First-principles data

Q: What does DFT-PBEsol give for a neutral Zr interstitial in Zr2Sn [I4/mmm] (27-atom cell) (remark: doubtful: the average over energy may be far from the value at the Fermi level itself, and can even change the other way)?
A: The density of states within about 0.4 eV of the Fermi level is 0.789 states/eV per atom.

Q: What does DFT (LDA) give for BaPd6Ge4 [P-6m2]?
A: The density of states within about 0.4 eV of the Fermi level is 0.438 states/eV per atom.

Q: What does DFT-PBEsol give for a chromium-on-manganese substitution (CrMn) in G-phase MnAl12 (on 1 of 4 sublattice sites)?
A: The density of states within about 0.4 eV of the Fermi level is 0.320 states/eV per atom.

Q: What does DFT-PBEsol give for a gallium-on-copper substitution (GaCu) (site 2 of 2) in Cu3SbS4 [Pmn21] (on 1 of 12 sublattice sites) (remark: doubtful: the average over energy may be far from the value at the Fermi level itself, and can even change the other way)?
A: The density of states within about 0.4 eV of the Fermi level is 0.395 states/eV per atom.

Q: What does EV93 give for Ni9Ga3B2C [P-3m1]?
A: The density of states within about 0.4 eV of the Fermi level is 0.557 states/eV per atom.

Task: estimate the DFT (LDA) result for In3Se4 [R-3m].
Answer: density of states within about 0.4 eV of the Fermi level 0.180 states/eV per atom

Q: What does DFT (r2SCAN) give for a neutral molybdenum monovacancy (VMo) in ordered W0.5Mo0.5Rh [Pmm2] (32 atoms per supercell)?
A: The density of states within about 0.4 eV of the Fermi level is 0.804 states/eV per atom.

Task: estimate the BEEF-vdW result for Lu3NiGa2In2Ge [Amm2].
Answer: density of states within about 0.4 eV of the Fermi level 0.400 states/eV per atom

Task: estimate the DFT-PBEsol result for Sb substituting for Ge in Zr4Ni7Ge6 [Im-3m] (1 in 12).
Answer: density of states within about 0.4 eV of the Fermi level 0.766 states/eV per atom

Task: estimate the optB88-vdW result for Al substituting for Zn in LaPt2ZnSi [P4/nmm] (25% Al).
Answer: density of states within about 0.4 eV of the Fermi level 0.670 states/eV per atom

Task: estimate the HISS result for a neutral Ge vacancy (site 6 of 8) in TaMo2RuGe8 [Pm] (24-atom cell).
Answer: density of states within about 0.4 eV of the Fermi level 0.273 states/eV per atom

Task: estimate the hybrid DFT (HSE06) result for a neutral chlorine monovacancy (VCl) in Fr2MoCl6 [Fm-3m] (36 atoms per supercell).
Answer: density of states within about 0.4 eV of the Fermi level 0.117 states/eV per atom, spin polarisation near the Fermi level 99.98 %, net spin moment of the cell 9 μB and largest spin moment on one atom 2.122 μB

Q: What does DFT-PBEsol give for a neutral nitrogen interstitial (N_i) in SrPtGa [P-6m2] (24 atoms per supercell)?
A: The density of states within about 0.4 eV of the Fermi level is 0.492 states/eV per atom.

Q: What does DFT-PBEsol give for a hafnium-on-molybdenum substitution (HfMo) (site 3 of 4) in W2Mo7Pt3 [Pm] (on 1 of 14 sublattice sites)?
A: The density of states within about 0.4 eV of the Fermi level is 0.857 states/eV per atom.

Task: estimate the DFT-PBEsol result for a neutral copper monovacancy (VCu) in Ti6CuZn [P4/mmm] (32 atoms per supercell) (remark: doubtful: the average over energy may be far from the value at the Fermi level itself, and can even change the other way).
Answer: density of states within about 0.4 eV of the Fermi level 1.388 states/eV per atom

Task: estimate the DFT (r2SCAN) result for a lithium-on-aluminum substitution (LiAl) in D0c Pt3Al (25% Li-doped).
Answer: density of states within about 0.4 eV of the Fermi level 0.639 states/eV per atom

Task: estimate the rSCAN result for VWMoRu [F-43m].
Answer: density of states within about 0.4 eV of the Fermi level 0.959 states/eV per atom

Q: What does r2SCAN+SOC give for a neutral antimony-on-yttrium antisite defect (SbY) in YNi4Sb2 [P42/mnm] (28 atoms per supercell)?
A: The density of states within about 0.4 eV of the Fermi level is 0.763 states/eV per atom.

Task: estimate the vdW-DF2 result for a titanium-on-chromium substitution (TiCr) in PdCr2Te4 [I41/amd] (on 1 of 8 sublattice sites).
Answer: density of states within about 0.4 eV of the Fermi level 0.520 states/eV per atom, spin polarisation near the Fermi level 21.16 %, net spin moment of the cell 18.16 μB and largest spin moment on one atom 2.770 μB

Q: What does r2SCAN+SOC give for a neutral silver-on-indium antisite defect (AgIn) in YScAgIn [F-43m] (32 atoms per supercell)?
A: The density of states within about 0.4 eV of the Fermi level is 0.753 states/eV per atom.

Task: estimate the MS1 result for Hf3Zr3GaBi2 [P-62m].
Answer: density of states within about 0.4 eV of the Fermi level 0.412 states/eV per atom and energy of mixing from Hf6GaBi2 and Zr6GaBi2 in the P-62m structure -47.39 meV/atom

Q: What does r2SCAN+SOC give for a phosphorus-on-carbon substitution (PC) (site 1 of 7) in Nb2W2Mo3C7 [P3m1] (14.3% P-doped)?
A: The density of states within about 0.4 eV of the Fermi level is 0.321 states/eV per atom.

Q: What does DFT-PBEsol give for a neutral Zr vacancy (site 2 of 2) in Zr4TiIn5 [P4/mmm] (40-atom cell)?
A: The density of states within about 0.4 eV of the Fermi level is 0.704 states/eV per atom.

Q: What does DFT (LDA) give for a gold-on-silver substitution (AuAg) in Mg2NiAg [P4/mmm] (on 1 of 8 sublattice sites)?
A: The density of states within about 0.4 eV of the Fermi level is 0.413 states/eV per atom.

Q: What does hybrid DFT (HSE06) give for Sr2TiAlO6 [Fm-3m]?
A: The density of states within about 0.4 eV of the Fermi level is 0.351 states/eV per atom.

Q: What does hybrid DFT (HSE06) give for a vanadium-on-titanium substitution (next to 8 Ir) in Ti5MnIr6 [Immm] (on 1 of 10 sublattice sites)?
A: The density of states within about 0.4 eV of the Fermi level is 0.337 states/eV per atom, the spin polarisation near the Fermi level is 4.65 %, the net spin moment of the cell is 7.31 μB and the largest spin moment on one atom is 4.085 μB.

Q: What does vdW-DF2 give for a neutral La vacancy (17-fold site) in La2RhPtZn4 [Amm2] (32-atom cell)?
A: The density of states within about 0.4 eV of the Fermi level is 0.513 states/eV per atom.

Q: What does DFT (LDA) give for PtSTe [Pm]?
A: The density of states within about 0.4 eV of the Fermi level is 0.347 states/eV per atom.

Task: estimate the vdW-DF-C09 result for a chromium-on-iron substitution (CrFe) (site 1 of 4) in ScTi3Fe8 [R3m] (on 1 of 24 sublattice sites) (remark: doubtful).
Answer: density of states within about 0.4 eV of the Fermi level 0.993 states/eV per atom, spin polarisation near the Fermi level -4.78 %, net spin moment of the cell 33 μB and largest spin moment on one atom 1.878 μB

Q: What does HSEsol give for a neutral vanadium monovacancy (v_V) (11-fold site) in HfV6P4 [P-6m2] (33 atoms per supercell)?
A: The density of states within about 0.4 eV of the Fermi level is 0.561 states/eV per atom.

Task: estimate the hybrid DFT (HSE06) result for an aluminum-on-silicon substitution (AlSi) (next to 6 Ni and 2 Si) in ordered NiGe0.25Si0.75 [Cmc21] (16.7% Al-doped).
Answer: density of states within about 0.4 eV of the Fermi level 0.189 states/eV per atom

Task: estimate the DFT (LDA) result for a neutral yttrium monovacancy (VY) in YAlSi [P31m] (54 atoms per supercell).
Answer: density of states within about 0.4 eV of the Fermi level 0.440 states/eV per atom